r²SCAN gives SnSc<sub>2</sub>MgN<sub>4</sub> (space group Pmm2, #25) a ΔH<sub>f</sub> of -1.21 eV atom⁻¹.
PBEsol predicts that PdPt<sub>5</sub>V<sub>4</sub> (space group P4/mmm, #123) has a ΔH<sub>f</sub> of -0.52 eV atom⁻¹.
r²SCAN gives InGaPSb (space group R3m) a ΔH<sub>f</sub> of -0.18 eV atom⁻¹.
LDA predicts that Sn<sub>2</sub>Ag<sub>2</sub>Ca (space group I4/mmm, #139) (remark: doubtful: it includes the strain energy of another functional's geometry) has a ΔH<sub>f</sub> of -0.33 eV atom⁻¹.
r2SCAN+rVV10 predicts that C14H12Ag2F6N4S4 (space group P-1) has a ΔH<sub>f</sub> of -0.37 eV atom⁻¹.
r2SCAN+SOC gives Cu<sub>4</sub>Ge (space group P4/nbm, #125) a ΔH<sub>f</sub> of 0.16 eV atom⁻¹.
MACE-MPA-0 (machine-learned potential) predicts that NbW<sub>3</sub>Si<sub>8</sub> (space group Cmmm, #65) has a ΔH<sub>f</sub> of -0.39 eV atom⁻¹.
optB86b-vdW gives Pt<sub>5</sub>MgP (space group P4/mmm, #123) (remark: doubtful: it includes the strain energy of another functional's geometry) a ΔH<sub>f</sub> of -0.57 eV atom⁻¹.
r²SCAN predicts that Cu<sub>6</sub>Ba<sub>3</sub>SiGe<sub>2</sub> (space group C2/c, #15) has a ΔH<sub>f</sub> of -0.29 eV atom⁻¹.
WC gives RhPbRbF<sub>6</sub> (space group F-43m, #216) a ΔH<sub>f</sub> of -2.01 eV atom⁻¹.
PBEsol predicts that Hg<sub>2</sub>Cd<sub>2</sub>Se<sub>3</sub>S (space group Pm, #6) has a ΔH<sub>f</sub> of -0.37 eV atom⁻¹.
r2SCAN-L predicts that SnMgCs<sub>2</sub>Se<sub>4</sub> (space group I-42m, #121) has a ΔH<sub>f</sub> of -1.12 eV atom⁻¹.